Computed values

Calculations on an In atom (bonded to 6 O; 2.65 Å from the defect) at an O vacancy holding two H (charge +2; as one H on metal and a hydroxyl; the missing O was bonded to 3 In and 1 Zn; nearest metals In at 1.8 Å, Zn at 2.0 Å, In at 2.4 Å, In at 2.6 Å and Ga at 3.5 Å) in amorphous InGaZnO4 with r2SCAN (remark: not checked against measurements; a learned potential made the glass; includes a lasting rearrangement of the glass; without the cell's charged background, about 0.2 eV higher per unit of positive charge; with the core hole its sign may differ) yield an initial-state In 1s binding-energy shift (relative to its element's mean in the defect-free film) of 0.23 eV and an initial-state In 1s binding-energy shift (relative to the same atom without the defect) of 0.18 eV. Calculations on atomic Cl adsorbed on α-cristobalite SiO2(101) with 2.4 OSiMe3 and 2.4 OH per nm² (0.61/nm² coverage) with ωB97M-V//r2SCAN+rVV10 (remark: not checked against measurements; one of several forms of this termination; at best metastable, as a reacted form is lower in r2SCAN+rVV10) yield an adsorption energy (negative if bound) of -0.15 eV and an adsorption energy (against half a free Cl2 molecule) of 1.10 eV. Calculations on the reaction OH* + CF3COOH → O2CCF3* + H2O (surface group's replacement) on hydroxylated monoclinic HfO2(-111), with 2.3 terminal OH and 2.3 bridging OH per nm² (1.31 nm² cell) with r2SCAN+rVV10 (remark: the saddle covers only a later part of the step; the saddle may be that of another motion) yield a zero-point correction to the activation barrier (from the start of the path) of -0.02 eV and a zero-point correction to the transition-state energy (relative to the separated reactants) of 0.00 eV. With harmonic transition-state theory on RPBE//rev-vdW-DF2, we obtain for the step in which adsorbed CH3C(O)2CHC(CH)O and adsorbed O react to give adsorbed CH3C(O)2CHC(C)O and adsorbed OH on Ru(10-11) a log10 of the forward rate constant in s⁻¹ (200 °C, per site at unit coverages) of -3.7, a log10 of the forward rate constant in s⁻¹ (300 °C, per site at unit coverages) of -0.8, a log10 of the forward rate constant in s⁻¹ (400 °C, per site at unit coverages) of 1.3 and a log10 of the backward rate constant in s⁻¹ (300 °C, per site at unit coverages) of -0.3. With HSE06, we obtain for an As substitutional adjacent to an As substitutional (As_Si–As_Si) in Si-I (most favourable atomic arrangement for each defect charge) (remark: the pair may not be bound) a transition level above the valence band top at a hydrostatic volume change of -1.5% (+1/0) of 0.832 eV, a transition level above the valence band top at a hydrostatic volume change of +1.5% (+1/0) of 0.847 eV, a transition level above the valence band top at -2% biaxial strain in the (001) plane in the most favourable orientation (+1/0) of 0.733 eV, a transition level above the valence band top at +2% biaxial strain in the (001) plane in the most favourable orientation (+1/0) of 0.685 eV, a transition level above the valence band top at -1% strain under uniaxial stress along [110] in the most favourable orientation (+1/0) of 0.763 eV and a transition level above the valence band top at +1% strain under uniaxial stress along [110] in the most favourable orientation (+1/0) of 0.807 eV.